DFT results

## N dangling bond (backed by two Si) with added H near the interface of SiO2 on Si3N4, distance from interface 2 into the amorphous Si3N4: 3.7 Å
r²SCAN results
remark: one site in one model; shallow levels aren't counted; a lower structure may be missing
only stable charge state within the gap of amorphous Si3N4: 0.00 e